Computed values

Crystal; Space group; Case; Theory; Remark; Result
monoclinic hafnium dioxide; No. 14; S–W complex (S_O–W_Hf), lowest-energy structure taken separately for each charge; DD-r2SCAN; "the supercell may bias an open shell's anisotropy; not checked against measurements"; "algebraically smallest eigenvalue of Pij, the elastic dipole tensor, in the 0 charge state (positive if the crystal expands) -7.1 eV; intermediate principal elastic dipole component, charge 0 (sign convention: positive = expansive) 3.6 eV; largest principal value of the elastic dipole tensor in charge state 0 (positive for lattice expansion) 18.6 eV"
α-aluminium oxide; No. 167; Ge–Ge complex (Ge_Al–Ge_Al), lowest-energy structure taken separately for each charge; DFT (r2SCAN); "the pair may not be bound; not checked against measurements"; "lowest principal value of the force dipole tensor at defect charge q = +2, Fermi level at the top of the valence band (positive when it dilates the crystal) 1.3 eV; intermediate principal value of the force dipole tensor (elastic dipole, positive for dilation of the crystal) in the +2 charge state, EF at the valence band top 1.6 eV; highest principal component of the elastic dipole tensor, P_max (charge state +2, Fermi level at the valence band maximum, positive for expansion of the host) 17.0 eV"